Calculated properties

HSE gives O_Se + V_Se (same atomic plane) in a free-standing 2H-MoSe$_{2}$ ML (remark: such sites, shapes and spins missed their lab check) a d$_{min}$(O–Mo) in charge state -1 of 2.02 angstrom and a Bader charge of O for the defect in charge state -1 of -1.11 e.